Simulation summary

## Bi$_3$Sb$_2$Te$_2$ in C2/m, (100) facet, 7.2 Å thick
PBEsol results
surface formation energy: 0.29 J/m2

## cobalt monogermanide (CoGe) in Pnma, (001) facet, 9.1 Å thick
r2SCAN results
surface formation energy: 1.99 J/m2

## Zn$_2$GaPN$_4$ in I-4, (100) facet, 4.5 Å thick
HSEsol results
remark: doubtful: it includes the strain energy of another functional's geometry
surface formation energy: 2.62 J/m2

## YbNiAl in P-62m, (10-10) facet, 17.1 Å thick
r2SCAN results
remark: doubtful
surface formation energy: 1.39 J/m2

## MgHfZrZn in P4mm, (110) facet, 4.4 Å thick
HISS+SOC results
remark: doubtful: it includes the strain energy of another functional's geometry
surface formation energy: 1.50 J/m2

## VNi in P4/nmm, (110) facet, 10.4 Å thick
PET-OMat-S (machine-learned potential) results
surface formation energy: 2.50 J/m2

## Sc4ZrRu5 in P4/mmm, (110) surface, 6.8 Å film
r2SCAN+SOC results
remark: doubtful: it includes the strain energy of another functional's geometry
surface formation energy: 2.21 J/m2

## Pd2SeS3 in P21, (100) surface, 5.8 Å film
r2SCAN results
surface formation energy: 0.36 J/m2